DFT results

With HSE06 on r²SCAN geometries, we obtain for an O atom (bonded to 2 Ga and 2 Zn; 3.20 Å from the defect) at an O vacancy (charge 0; the missing O was bonded to 2 In, 1 Ga and 1 Zn; nearest metals Zn at 1.5 Å, In at 1.9 Å, Ga at 2.1 Å, In at 3.0 Å and Ga at 3.6 Å) in amorphous InGaZnO4 quenched at 3 K/ps (remark: such values missed their lab check; a learned potential made the glass; includes a lasting rearrangement of the glass) an oxygen-17 quadrupolar coupling C_Q of 3.26 MHz.